First-principles data

When a Cl–Sr defect pair (Cl_O–Sr_Zr) in monoclinic zirconium(IV) oxide (charge -2, spin 1/2, on the O site with 3 Zr at a mean 2.09 Å, about C1 symmetry, nucleus: Zr with 7 O at 2.05 to 2.27 Å, 5.57 Å from the atom with the most spin) is calculated with DD-PBE0 on HSE06 geometries (remark: hardly checked against measurements for such a metal; much of the isotropic part may be the PAW potential's error; the isotropic part is numerically unsure by about 3 MHz; the orbital term is left out, and may be large; the isotropic part lacks core polarization), the isotropic ⁹¹Zr hyperfine coupling a is -5.64 MHz.